solid Mo(C11H19N2)O2Cl (C11H19N2 has SMILES CC(C)(C)c1cc(C(C)(C)C)[n-]n1), molecular crystal, space group Cc, 4 formula units per primitive cell by rev-vdW-DF2 → average Mo-O bond distance 1.710 angstrom, average Mo-Cl bond distance 2.306 angstrom, average Mo-N bond distance 2.075 angstrom, minimum intermolecular O–N distance 2.76 angstrom, shortest intermolecular d(H···H) 2.11 angstrom, minimum intermolecular O–H distance 2.46 angstrom
solid Mo2(iPr-amd)2(OAc)2, molecular crystal, space group P-1, Z = 1 in the primitive cell by rev-vdW-DF2 → average Mo-O bond distance 2.121 angstrom, average Mo-N bond distance 2.134 angstrom, mean bridged Mo-Mo distance 2.091 Å, minimum intermolecular N–H distance 2.56 angstrom, minimum intermolecular C–H distance 2.72 angstrom, shortest intermolecular d(H···H) 2.21 angstrom
bulk solid Mo2O2Cl8, molecular crystal, space group P-1, Z = 1 in the primitive cell by rev-vdW-DF2 → average Mo-O bond distance 1.671 angstrom, average Mo-Cl bond distance 2.445 angstrom, shortest intermolecular d(Cl···Cl) 3.51 angstrom, minimum intermolecular Cl–O distance 3.31 angstrom, shortest intermolecular d(O···O) 3.34 angstrom, minimum intermolecular Mo–O distance 3.82 angstrom